First-principles data

Compound & Space group & Method & Result \\
\hline
CoPd3As2 & Ibam & r²SCAN & largest sphere-integrated spin magnetisation 0.33 μB \\
NiSr$_{8}$ & Fm$\bar{3}$m & r²SCAN & 11 component of the elastic stiffness tensor in Voigt notation 17.5 GPa; 12 component of the elastic stiffness tensor in Voigt notation 10.7 GPa; 44 component of the elastic stiffness tensor in Voigt notation 11.4 GPa \\
Sr2Cu3ZnAs4 & P-4m2 & r²SCAN & V/N 19.1 Å³/atom \\
SrPd2SiAs & I4mm & r²SCAN & CIELAB lightness 72; CIE 1976 a* coordinate 11; b* value 5; CIELAB chroma C* 12 \\
FeSi$_{3}$ & P2$_{1}$/m & r²SCAN & reflectance at a wavelength of 450 nm 49 %; reflectance at a wavelength of 550 nm 47 %; reflectance at a wavelength of 633 nm 49 %; reflectance at a wavelength of 650 nm 50 % \\
SnCa$_{2}$I$_{6}$ & P$\bar{3}$1m & r2SCAN+rVV10 & formation enthalpy -1.41 eV per atom \\
Ga$_{4}$Ir$_{2}$RuCa & R$\bar{3}$m & r²SCAN & electric field gradient (EFG) V$_{zz}$ at calcium nuclei -0.53 ×10²¹ V/m²; Ca quadrupolar asymmetry parameter η$_{Q}$ 0.00; abs(C$_{Q}$) for Ca 0.523 MHz; Ca NQR frequency ν$_{NQR}$ (highest line) 0.112 MHz; electric field gradient (EFG) V$_{zz}$ at ruthenium nuclei -2.62 ×10²¹ V/m²; Ru quadrupolar asymmetry parameter η$_{Q}$ 0.00 \\
Pt$_{2}$LaCa & Amm2 & r²SCAN & abs. cross section per particle volume (small sphere in water, 400–700 nm) 13 μm²/μm³; abs. cross section per particle volume (small sphere in water, 700–1350 nm) 7.3 μm²/μm³ \\
YAuGe & P-62m & r²SCAN & α$_{s}$ (opaque sample) 48 %; light transmittance τ$_{v}$ of a 10 nm layer 22 %; width of the hyperbolic frequency range 0.00 eV; average interband contribution to Im(ε) in the 800–2500 nm range 23 \\
CuRaO$_{2}$ & Cmcm & r2SCAN+U & V/N 17.7 Å³/atom \\
ZnCoLa & C2/m & r²SCAN & 44 component of the elastic stiffness tensor in Voigt notation 31.1 GPa; 55 component of the elastic stiffness tensor in Voigt notation 12.3 GPa; 66 component of the elastic stiffness tensor in Voigt notation 39.9 GPa; 15 component of the elastic stiffness tensor in Voigt notation 4.0 GPa; 25 component of the elastic stiffness tensor in Voigt notation -6.2 GPa; 35 component of the elastic stiffness tensor in Voigt notation -5.2 GPa \\
Ag$_{2}$La & Cmcm & r²SCAN & ε$_{1}$ at 633 nm -6.0; imaginary part of the dielectric function at 633 nm 17 \\